Simulation summary

Q: What does HSE12s give for Mn2RhB2 [Cmmm] ([010], [001] shear strain component = +4.5%) (remark: doubtful)?
A: The energy relative to the unstrained cell is 8.683 meV/atom and the shear stress is 5.499 GPa.

Task: estimate the PBEsol result for SrTiSi2O7 [Cmcm] (+0.75% uniaxial strain parallel to [001]).
Answer: energy relative to the unstrained cell 0.530 meV/atom and uniaxial stress, positive in tension 1.824 GPa